DFT results

We ran DFT (r2SCAN) on the neutral point defect Te(Nb) in ZrNbTe4 in No. 164 (24-atom host supercell) and found that its N(E) within ~0.4 eV of EF is 0.478 states/eV per atom.

When the (110) surface of Ti3Te4 in C2/m (10.7 Å film) is calculated with DFT (PBEsol), the specific surface energy is 0.83 J m-2.

When LiZrAu4 in F-43m is calculated with DFT (PBEsol), the E_form is -0.22 eV/atom.

We ran DFT-LDA on Nb2Al3 in C2/m and found that its N(E) within ~0.2 eV of EF is 0.498 states/eV per atom.

When Au substituting for Pd in LuPdAs in P31m (1 in 9) is calculated with MACE-MPA-0 (machine-learned potential), the substitution energy is 1.02 eV.

When MoIr3Al2(1 1 0) surface in No. 123 (d_slab = 6.1 Å) is calculated with hybrid DFT (HSE06), the calculated Eg is 0.00 eV.

When the (10-10) surface of La3CoAl3Si2 in P-62m (6.1 Å film) is calculated with DFT-LDA, the N(E) within ~0.2 eV of EF is 0.833 states/eV per atom.

When the neutral point defect V(Cs) in CsUTiTe5 in No. 51 (supercell size: 32 atoms, reference: pure elements) is calculated with MACE-MPA-0 (machine-learned potential), the formation energy E_f is 2.35 eV.

When Pd8AuIn2(0 0 1) surface in No. 71 (d_slab = 6.0 Å) is calculated with PET-OMat-S (machine-learned potential), the specific surface energy is 1.32 J m-2.

We ran PBEsol+SOC on HfVSn2O8 in Immm and found that its calculated Eg is 0.00 eV.

When a film with its surfaces parallel to the (010) planes of IrAsTe (ca. 12 Å thick, outermost tellurium exchanged for selenium) is calculated with HISS, the calculated Eg is 1.72 eV.

We ran vdW-DF3-opt2 on the (100) surface of SrPdAgSi2 in I-4m2 (8.7 Å film) and found that its work function Φ is 4.03 eV.

When MgV2O2F8 in No. 12 is calculated with r2SCAN+D3(BJ), the mean interlayer spacing ⟨d⟩ is 6.685 Å.

When AlO in I4/mmm is calculated with BLYP, the volume is 13.7 Å^3/atom.

We ran DFT (r2SCAN) on V4W4Sn in No. 44 and found that its N(E) within ~0.4 eV of EF is 0.868 states/eV per atom.

When WMo2Al8(1 0 0) surface in No. 12 (d_slab = 13.5 Å) is calculated with BLYP, the work function Φ is 3.44 eV.